{"compound": "TiReS4", "space_group": "P-6m2", "system": "at 4 GPa", "method": "rev-vdW-DF2", "a-axis length [Å]": 3.248, "cell parameter along the c axis [Å]": 10.85, "density [g/cm3]": 6.072, "average nearest-neighbor distance [Å]": 2.400, "shortest Ti nearest-neighbour distance [Å]": 2.405, "distance from titanium to the furthest atom in its first coordination sphere [Å]": 2.405}
{"compound": "intermetallic Cu₂MnSn", "space_group": "No. 40", "method": "DFT (PBEsol)", "remark": "not the ground state", "a-axis length [Å]": 4.263, "lattice parameter b [Å]": 9.456, "cell parameter along the c axis [Å]": 5.541, "density [g/cm3]": 8.942, "average nearest-neighbor distance [Å]": 2.594, "shortest Cu nearest-neighbour distance [Å]": 2.548}